wurtzite GaN [P63mc], interstitial Mo, net spin 3 μB at charge +3 and 2 μB at charge +2 | r²SCAN + one-dimensional multiphonon theory with HSE06 coupling (remark: from an extrapolated curve; other routes probably dominate; such values missed their lab check badly, and real capture can be far faster) | direct MPE electron capture cross section at 300 K (initial charge +3) 1.4e-15 cm²
HfSiO4 [I41/amd], interstitial Al | DD-RSH-CAM (remark: a lower state may be missing; the guest may have taken a host atom's site; the carriers may be the host's own; a charge may not be stable; this method missed its lab check) | minimum stable charge state -3 e